Crystal & Space group & System & Functional & Remark & Workfunction [eV] \\
\hline
Al$_{4}$Ni$_{2}$NbTa(010) surface & Cm & 5.6 Å film & DFT (PBEsol) & - & 4.4 \\
SrMgGe3 & Cmcm & (001) surface, 6.1 Å film & hybrid DFT (HSE06) & doubtful & 4.0 \\
AuIn4Sb & R-3m & (11-20) surface, 6.9 Å film & HSE12s & - & 4.0 \\
AlZnNi$_{4}$Zr$_{2}$(11-20) surface & P-3m1 & 10.1 Å film & DFT (LDA) & - & 4.5 \\
Ti$_{3}$Sb(100) surface & I4/mcm & 10.4 Å film & DFT (PBEsol) & - & 4.2 \\
FeNiZn2 & P4/mmm & (110) surface, 7.4 Å film & r2SCAN+rVV10 & - & 4.6 \\
Hf3Fe2Cu & P4/mmm & (110) surface, 6.6 Å film & hybrid DFT (HSE06) & - & 4.1 \\
stannite SnFeCu$_{2}$S$_{4}$(100) surface & - & 5.4 Å film & DFT (LDA) & not the ground state & 5.2 \\
RhNb(110) surface & P2$_{1}$/m & 9.5 Å film & DFT (LDA) & - & 4.6 \\
PtV$_{7}$(100) surface & I4/mmm & 4.2 Å film & r2SCAN+SOC & - & 4.6 \\
ZrHf$_{3}$C$_{4}$(110) surface & P4/mmm & 11.6 Å film & DFT (PBEsol) & - & 4.2 \\
Cr2Pt6B & Fm-3m & (111) surface, 9.2 Å film & DFT (r2SCAN) & - & 5.5 \\
BiSc$_{5}$Te$_{4}$(010) surface & Immm & 5.8 Å film & EV93 & - & 3.2 \\
Ta2Ge & Pnma & (100) surface, 13.6 Å film & r2SCAN+SOC & - & 3.6 \\
Pt$_{4}$BaSi$_{4}$(100) surface & I4/m & 16.9 Å film & r2SCAN+SOC & - & 4.2 \\
PtFe$_{8}$(100) surface & I4/mmm & 4.3 Å film & hybrid DFT (HSE06) & - & 3.7 \\